Task: estimate the RPBE result for the (20-1) face of Nb3Ge5As (C2, monoclinic).
Answer: energy of hydrogen adsorption with the revised Perdew–Burke–Ernzerhof (RPBE) functional -0.02 eV

Task: estimate the RPBE result for the (021) face of LiNi2ScO4 (lithium nickel scandium oxide) (Cmmm, orthorhombic).
Answer: energy of hydrogen adsorption with the revised Perdew–Burke–Ernzerhof (RPBE) functional -0.01 eV

Q: What does RPBE give for the (001) face of Pd-Pb compound Pd5Pb (C2/m, monoclinic) (slab: large)?
A: The energy of hydrogen adsorption with the revised Perdew–Burke–Ernzerhof (RPBE) functional is 0.12 eV, the energy of sulfur adsorption with the revised Perdew–Burke–Ernzerhof (RPBE) functional is 0.05 eV and the RPBE adsorption energy of H relative to that of S is 0.07 eV.

Task: estimate the RPBE result for the (101) face of Mn13Si3 (manganese silicide) (P4mm, tetragonal).
Answer: energy of hydrogen adsorption with the revised Perdew–Burke–Ernzerhof (RPBE) functional -0.91 eV, energy of nitrogen adsorption with the revised Perdew–Burke–Ernzerhof (RPBE) functional -1.07 eV and RPBE adsorption energy of H relative to that of N 0.16 eV

Task: estimate the RPBE result for the (001) face of Mo-Pd-Au compound Mo4PdAu (P2/m, monoclinic) (slab: large).
Answer: energy of hydrogen adsorption with the revised Perdew–Burke–Ernzerhof (RPBE) functional 0.16 eV, *CO adsorption energy ΔE from RPBE -0.65 eV and E_ads(H) − E_ads(CO) (RPBE) 0.81 eV

Q: What does RPBE give for MgTiNi2Sb2 (magnesium titanium nickel antimonide) (I-42d, tetragonal)?
A: The energy of hydrogen adsorption with the revised Perdew–Burke–Ernzerhof (RPBE) functional is -0.66 eV.

Task: estimate the RPBE result for the (001) surface of Rh6ZnAl5 (Immm).
Answer: energy of hydrogen adsorption with the revised Perdew–Burke–Ernzerhof (RPBE) functional -0.34 eV, *OH adsorption energy ΔE from RPBE -0.26 eV and E_ads(H) − E_ads(OH) (RPBE) -0.07 eV

Q: What does RPBE give for the (100) face of Pd17Se15 (palladium selenide) (Pm-3m, cubic) (slab: large)?
A: The energy of hydrogen adsorption with the revised Perdew–Burke–Ernzerhof (RPBE) functional is 0.08 eV, the *CO adsorption energy ΔE from RPBE is -1.07 eV and the E_ads(H) − E_ads(CO) (RPBE) is 1.16 eV.

Task: estimate the RPBE result for the (010) surface of KBaRh3PtBi4 (P-1) (slab: large).
Answer: energy of hydrogen adsorption with the revised Perdew–Burke–Ernzerhof (RPBE) functional -0.15 eV, energy of sulfur adsorption with the revised Perdew–Burke–Ernzerhof (RPBE) functional -0.81 eV and RPBE adsorption energy of H relative to that of S 0.66 eV

Q: What does RPBE give for the (131) face of Pd-Cd compound Pd5Cd (Cmmm, orthorhombic)?
A: The energy of hydrogen adsorption with the revised Perdew–Burke–Ernzerhof (RPBE) functional is -0.48 eV, the energy of sulfur adsorption with the revised Perdew–Burke–Ernzerhof (RPBE) functional is -1.29 eV and the RPBE adsorption energy of H relative to that of S is 0.80 eV.

Task: estimate the RPBE result for the (110) face of L21 Ni2ZnGe (slab: large).
Answer: energy of hydrogen adsorption with the revised Perdew–Burke–Ernzerhof (RPBE) functional -0.25 eV, *CH3 adsorption energy ΔE from RPBE 1.26 eV and E_ads(H) − E_ads(CH3) (RPBE) -1.50 eV

Task: estimate the RPBE result for the (010) face of Co-Pt compound Co4Pt3 (Cmmm, orthorhombic) (slab: large).
Answer: energy of hydrogen adsorption with the revised Perdew–Burke–Ernzerhof (RPBE) functional -0.23 eV, *CO adsorption energy ΔE from RPBE -1.19 eV and E_ads(H) − E_ads(CO) (RPBE) 0.96 eV

Q: What does RPBE give for the (011) face of ruthenium monosilicide (Pnma, orthorhombic) (slab: large)?
A: The energy of hydrogen adsorption with the revised Perdew–Burke–Ernzerhof (RPBE) functional is -0.28 eV.

Q: What does RPBE give for the (110) surface of Zr6Pd16Al7 (Fm-3m)?
A: The energy of hydrogen adsorption with the revised Perdew–Burke–Ernzerhof (RPBE) functional is -0.76 eV.

Task: estimate the RPBE result for the (111) face of Lu-Mg-Ni compound LuMgNi4 (F-43m, cubic).
Answer: energy of hydrogen adsorption with the revised Perdew–Burke–Ernzerhof (RPBE) functional -0.72 eV, energy of nitrogen adsorption with the revised Perdew–Burke–Ernzerhof (RPBE) functional -0.63 eV and RPBE adsorption energy of H relative to that of N -0.09 eV

Q: What does RPBE give for the (112) face of Mn-Co-Sn compound Mn2CoSn (Imm2, orthorhombic) (remark: relaxed again to an a axis 9% longer than its try's)?
A: The energy of hydrogen adsorption with the revised Perdew–Burke–Ernzerhof (RPBE) functional is -0.64 eV, the energy of sulfur adsorption with the revised Perdew–Burke–Ernzerhof (RPBE) functional is -1.94 eV and the RPBE adsorption energy of H relative to that of S is 1.30 eV.